{"formula": "BaBr2·2H2O", "sg": "C2/c", "xc": "r2SCAN", "highest polar LO phonon frequency [cm-1]": 3591}
{"formula": "β-CaAlF5", "xc": "r2SCAN", "highest polar LO phonon frequency [cm-1]": 766}
{"formula": "Ca2NbO3N", "sg": "Cmc2_1, no. 36", "xc": "r2SCAN", "highest polar LO phonon frequency [cm-1]": 973}
{"formula": "NiMnIn2O6", "sg": "P2_1/c, no. 14", "xc": "r2SCAN+U and PBEsol+U", "highest polar LO phonon frequency [cm-1]": 677}